Task: estimate the PBEsol+U+V (U and V by linear response) result for O'3-NiNaO2 (element: Ni).
Answer: highest PBEsol+U+V on-site magnetic moment 1.14 μB

Task: estimate the r2SCAN+rVV10 result for Ba2InO2N (Cmc21).
Answer: mass density 6.54 g cm⁻³, energy relative to competing phases 84 meV/atom and cohesive energy per atom 4.79 eV per atom

Q: What does r2SCAN+D4 give for SiOCl2 (C2/m)?
A: The magnetic moment per atom is 0.00 μ_B/atom.

Q: What does r2SCAN+rVV10 give for LiBaN (I4/mmm)?
A: The magnetic moment per atom is 0.00 μ_B/atom.

Task: estimate the r²SCAN result for inverse spinel Zn2SnO4 (Imma).
Answer: formation enthalpy -1.72 eV per atom

Q: What does r2SCAN+rVV10 give for Cs2OsO4F2 (Imm2)?
A: The formation enthalpy is -1.93 eV per atom.

Task: estimate the r²SCAN result for LaVC2 (P63/mmc) (no spin).
Answer: mass density 6.55 g cm⁻³, cohesive energy per atom 6.29 eV per atom and DOS at the Fermi level 0.46 per eV per atom

Q: What does HSE give for BeMgRb2F6 (Fm-3m)?
A: The computed band gap E_g is 9.79 eV.

Q: What does derived from the RPA on formation and cohesion (on PBEsol's orbitals) give for orthorhombic BeSiN2?
A: The E_form(RPA) normalised by the number of N atoms is -2.63 eV.

Q: What does r2SCAN+rVV10 give for Ag3Au5S4 (P-1)?
A: The formation enthalpy is -0.07 eV per atom.

Q: What does PBE linear response, Monte Carlo give for CoMn (Pm-3m) (transition: Curie)?
A: The T_C (linear response) is 784 K.

Task: estimate the HSE result for Be2As2O7 (Cm).
Answer: computed band gap E_g 4.51 eV